Simulation summary

Zr-substituted perovskite BaTiO3 (5 Zr on Ti sites per 8 formula units), one quasi-random cell, stress-free, space group Amm2, pseudocubic axes a ≤ b ≤ c
functional: PBEsol on r2SCAN+rVV10 geometries
remark: not checked against measurements; functionals give different space groups
⟨Z*aa⟩ of Zr: 6.44 e
mean Born charge of zirconium in the b direction: 6.26 e
mean Z*cc(Zr): 6.26 e
⟨Z*aa⟩ of O: -3.02 e
mean Born charge of oxygen in the b direction: -2.91 e
mean Z*cc(O): -2.91 e